First-principles data

PBEsol run on trigonal TaNbSi2C4 [#156], neutral Nb on the Si site (Nb_Si) (site 1 of 2), simulation box of 32 atoms finished: electronic density of states near the Fermi level (within about 0.4 eV) = 0.361 states/eV per atom